Calculated properties

HISS run on interstitial O near the interface of Al2O3 on cation-terminated In0.5Ga0.5As(001), 5.8 Å into the amorphous Al2O3 from interface 1, the upper cation-terminated (001) face of In0.5Ga0.5As against Al2O3, bonded to 2 Al + 1 O at charge 0, bonded to 3 Al at charge -2 (remark: one site in one model; shallow levels aren't counted; includes a wider rearrangement of the stack) finished: lowest-energy charge state over the entire In0.5Ga0.5As bandgap = -2 e